According to r2SCAN, diffusion of sulfur atoms along the Σ9 coincidence-site-lattice symmetric tilt boundary (221)[1-10] in fcc silver (remark: this method missed its lab check) has a segregation energy relative to the most stable site in bulk Ag (negative = favourable) of -0.39 eV.